Computed values

Q: What does HSE06 on r2SCAN geometries give for rhombohedral InGaZnO4 (R3m) with V substituting for 11.1% of the In (1.4×10²¹ dopants per cm³) (crystalline, separate Ga and Zn layers, periodic dopants (q = 0, site sym. m), undoped r2SCAN cell, w/o SOC) (remark: not checked against measurements; another form is close in energy, and other methods may prefer it; the relaxation didn't fully converge)?
A: The dopant scattering potential for electrons (rms matrix element times cell volume, between states 0.73 Å⁻¹ apart and 1.51 eV from the band edge) is 57 eV Å³.

Q: What does HSE06 give for Os on Zr's site in monoclinic ZrO2 (P21/c) (charge +1, spin 3/2, about C1 symmetry, nucleus: Os with 6 O at 1.90 to 2.04 Å, part of the defect and with the most spin) (remark: transition-metal guests' couplings missed their lab check; much of the isotropic part may be the PAW potential's error; the PAW potential made test molecules' isotropic parts too large; the orbital term is left out, and may be large; the isotropic part lacks core polarization; in a test radical the isotropic part was over 25% off the all-electron value)?
A: The principal ¹⁸⁹Os hyperfine value (smallest in size) is -294 MHz, the principal ¹⁸⁹Os hyperfine value (middle in size) is -306 MHz and the principal ¹⁸⁹Os hyperfine value (largest in size) is -313 MHz.

Q: What does r2SCAN give for the Y-C pair (YAl–CN) in wurtzite aluminium nitride (minimum-energy configuration at every charge state) (remark: not checked against measurements)?
A: The relaxation volume (charge +3, Fermi level at the valence band top) is 19.1 Å³, the relaxation volume (charge +3, Fermi level at the conduction band bottom) is 39.4 Å³, the slope of the formation energy with tensile biaxial strain in the (001) plane (charge +3, Fermi level at the valence band top) is -222 meV/%, the slope of the formation energy with tensile strain under uniaxial stress along [100] (charge +3, Fermi level at the valence band top, minimum over orientations) is -113 meV/% and the slope of the formation energy with tensile strain under uniaxial stress along [100] (charge +3, Fermi level at the valence band top, maximum over orientations) is -41 meV/%.

Q: What does DD-PBE0 on HSE06 geometries give for the Zr-Ca pair (ZrAl–CaAl) in corundum (aluminum(III) oxide) (charge -1, spin 1/2, about C3 symmetry, nucleus: Al with 6 O at 1.84 to 2.01 Å, 3.53 Å from the atom with the most spin, mean of 3 alike)?
A: The quadrupole coupling eQVzz/h of ²⁷Al is -4.88 MHz and the net spin on the atom (in its Voronoi cell) is 0.001 electrons.

Q: What does r2SCAN+rVV10 give for a single Co atom adsorbed on the Cu(111) surface at 1/4 ML I coverage (remark: the added element's arrangement is assumed)?
A: The distance to the nearest Cu atom (at its lowest site) is 2.41 Å, the height above the clean surface's outermost atom (at its lowest site) is -0.28 Å, the Bader charge (at its lowest site) is 0.47 e and the magnitude of its Hirshfeld spin moment (at its lowest site) is 1.92 μB.

Task: estimate the r2SCAN on HSE06 geometries result for C on O's site next to Sn on Hf's site in monoclinic HfO2 (P21/c) (charge +1, spin 1/2, on the O site with 3 Hf at a mean 2.08 Å, about C1 symmetry, nucleus: O with 4 Hf at 2.11 to 2.25 Å, 2.7 Å from the atom with the most spin) (remark: this charge is never the stable one; in a test radical the isotropic part was over 25% off the all-electron value).
Answer: isotropic ¹⁷O hyperfine coupling a -10.9 MHz and axial ¹⁷O hyperfine coupling b (A∥ = a + 2b) -3.20 MHz

Task: estimate the r2SCAN result for an H atom (neighbours Ga at 1.68 Å (which has 3 O), Ga at 1.69 Å (3 O); nearest O at 2.66 and 2.79 Å) at an O vacancy holding one H (charge +1; as H on metal; the missing O was bonded to 2 Ga and 1 Zn; nearest metals Ga at 1.8 Å, Ga at 1.8 Å, Zn at 2.6 Å, Zn at 3.2 Å and Ga at 3.4 Å) in amorphous In-Ga-Zn-O (In:Ga:Zn = 1:3:6) (remark: such values missed their lab check, which had only other elements; a learned potential made the glass).
Answer: quadrupole coupling C_Q of ²H 0.078 MHz and field-gradient asymmetry η 0.33

Task: estimate the r2SCAN result for an O atom (bonded to 2 In and 2 Ga; 3.96 Å from the defect) at an O vacancy holding two H (charge +2; as one H on metal and a hydroxyl; the missing O was bonded to 2 In and 2 Zn; nearest metals In at 2.1 Å, In at 2.1 Å, Zn at 2.2 Å, Zn at 2.5 Å and Ga at 3.4 Å) in non-crystalline InGaZnO4 formed by cooling at 3 kelvin per picosecond (remark: such values missed their lab check; a learned potential made the glass).
Answer: quadrupole coupling C_Q of ¹⁷O -2.33 MHz and field-gradient asymmetry η 0.89

Task: estimate the HSE06 result for Cu on La's site in hexagonal La2O3 (P-3m1) (charge -1, spin 1/2, about Cs symmetry, nucleus: La with 7 O at 2.35 to 2.77 Å, 3.31 Å from the atom with the most spin, mean of 2 alike).
Answer: net spin on the atom (in its Voronoi cell) -0.001 electrons and net d spin on the atom (in its PAW sphere) -0.001 electrons

Q: What does rev-vdW-DF2 give for a 5-atom Pt cluster on β-Si3N4(10-10) with 4.5 NH2 and 4.5 NH per nm² (lowest form found, unreacted with the surface) (remark: the same calculation in r2SCAN+rVV10 missed its lab check; an atom lies within the surface; may include a change of the surface itself; a lower flat form between the capping groups may have been missed; the flat form isn't level)?
A: The binding energy per atom against isolated adatoms (positive if bound) is 1.41 eV.

Q: What does r2SCAN on r2SCAN+rVV10 geometries give for the reaction Hf-O + CH3OH → Hf-OCH3 + H-O of one molecule with one Hf-O bond in a-HfSiO4 (reaction at one typical 2.11 Å bond, where the attacked Hf has 6 O ligands and the departing O binds 1 Si and 2 Hf at 92° and 135° to that bond) (remark: not checked against measurements; a learned potential made the glass; the search is unsure in glasses with a metal)?
A: The energy of the molecule beside the bond before it reacts (relative to the free gas and the empty glass) is 0.76 eV.

Task: estimate the r2SCAN ΔSCF on HSE06 geometries result for an O atom (bonded to 1 H at 1.00 Å and 1 Si at 1.59 Å with an angle of 117°; 3.3 Å from the defect's centre; 4.0 Å into the amorphous SiO2 from the interface) at a Si dangling bond (backed by three O) with added S (charge -1; 2.9 Å into the amorphous SiO2 from the interface) in a stack of SiO2-covered Si(001) (remark: atoms' shifts narrowly missed their lab check; one small model of the interface).
Answer: core-level O 1s binding-energy shift (relative to the same atom without the defect) -1.66 eV

Q: What does PBEsol give for Cr substituting for Ga (CrGa) in zincblende gallium monoarsenide (F-43m) (uncharged, 3 unpaired e⁻) (remark: rough, as its electronic state depends on the k-points)?
A: The on-site force constant of Cr (softest direction) is 10.3 eV/Å², the on-site force constant of Cr (intermediate direction) is 10.3 eV/Å² and the on-site force constant of Cr (stiffest direction) is 11.0 eV/Å².

Q: What does BEEF-vdW on rev-vdW-DF2 geometries give for an ordered monolayer of the thiol C10H5F17S (R-SH → RS* + ½ H2, R = 1H,1H,2H,2H-perfluorodecyl) on bare WC(0001), ending in W (1-molecule cell, 2.28 molecules/nm²) (remark: not checked against measurements)?
A: The reaction energy per molecule (from the uncoated surface and the gas, negative if favourable) is -2.94 eV and the work function of the uncoated surface is 5.09 eV.

Q: What does PBE0-D3(BJ) on r2SCAN+rVV10 geometries give for the reaction Ge-Se + NH3 → Ge-NH2 + H-Se of one molecule with one Ge-Se bond in a-GeSe2 (single typical site: bond length 2.38 Å, Ge under attack with 4 Se neighbors, departing Se with 2 Ge neighbors and a bond angle of 80°) (remark: barely checked against measurements; a learned potential made the glass; probably about 0.2 eV too low, to judge by coupled cluster on molecules; a higher saddle may lie on the way)?
A: The transition-state energy (relative to the free gas and the empty glass) is 0.96 eV and the activation barrier (from the molecule's lowest state beside the bond) is 1.48 eV.

Task: estimate the r2SCAN result for Si on Ga's site next to interstitial F in wurtzite GaN (P63mc) (charge 0, Cs symmetry) (remark: further local modes may be missing).
Answer: bond length F-Si (at the defect) 1.796 Å and net spin moment 0 μB